First-principles data

VMo3 (space group Immm) by r2SCAN+SOC => atomic volume 15 A^3/atom
Ti2CoNiGe2 (space group Pmc21) by DFT (r2SCAN) => DOS within ~0.4 eV of E_F 0.680 states/eV per atom
SrCa2O3 (space group P-3m1) by DFT (LDA) => elastic modulus C13 70.49 GPa, elastic modulus C33 218.1 GPa, elastic modulus C44 85.51 GPa, Hill-averaged Poisson ratio 0.229, isotropic aggregate V_P 7.267 km s⁻¹, v_t (polycrystal) 4.309 km s⁻¹
RaGa2SiSe6 (space group P1), neutral Se-site vacancy (site 3 of 6), 30-atom simulation cell by hybrid DFT (HSE06) => average outward relaxation of the first-neighbor shell around the defect -0.387 Å, maximum host-atom displacement Δr_max 0.584 Å
ZrAu (space group P4/mmm) by DFT (LDA) => calculated bandgap 0.0 eV
Y2Pd6P3 (space group P31m), neutral Y-on-Pd antisite (3-fold site), pure-element reservoirs, 33-atom supercell by PET-OMAD-S (machine-learned potential) => energy of formation 0.1 eV
AuCuSi (space group F-43m), (110)-oriented surface, thickness t = 6.1 Å by hybrid DFT (HSE06) (remark: doubtful: it includes the strain energy of another functional's geometry) => surface energy σ 0.9 J/m^2
Ca4RhAg3 (space group R-3m), neutral Ca self-interstitial, 32-atom simulation cell by r2SCAN+D3(BJ)-ATM => DOS within ~0.4 eV of E_F 0.499 states/eV per atom
Ta2WMoSe8 (space group P-6m2), neutral Mo-on-Se antisite (site 2 of 4), 36-atom cell by hybrid DFT (HSE06) => DOS within ~0.4 eV of E_F 0.367 states/eV per atom
Ni2ZrGe2 (space group P4/nmm), Si substituting for Ge (5-fold site), 1 in 16 by rev-vdW-DF2 => DOS within ~0.4 eV of E_F 0.534 states/eV per atom
Ti4MnAu3 (space group P4/mmm), Zr dopant on a Ti site (13-fold site), Zr doping level: 25% by hybrid DFT (HSE06) => DOS within ~0.4 eV of E_F 0.515 states/eV per atom
Zr2PtNiGe4 (space group Pm) by DFT (LDA) => DOS within ~0.4 eV of E_F 0.471 states/eV per atom
Sc2ZrNiAu2Al3, (010)-oriented slab, thickness ≈ 12 Å, indexed as {10-10} in the underlying hexagonal cell, Ag substituted for the outermost Au by HSE12s => workfunction 3.7 eV
In12Ga3Si2N13 (space group P1), closely spaced dopants by DFT-PBEsol => calculated electronic gap between occupied and empty levels 0.000 eV
Ti4Cu5Ag7 (space group P-43m) by MACE-MPA-0 (machine-learned potential) (remark: doubtful: the cell and its end members may not have kept one structure) => mixing enthalpy with respect to Fm-3m TiCu3 and Fm-3m TiAg3 74.06 meV atom⁻¹
pyrite-type palladium pernitride, Cd dopant on a Pd site, Cd doping level: 25% by DFT (r2SCAN) => a-axis lattice constant 5.118 Å, average bond length at the dopant site (6 nearest neighbors) 2.305 Å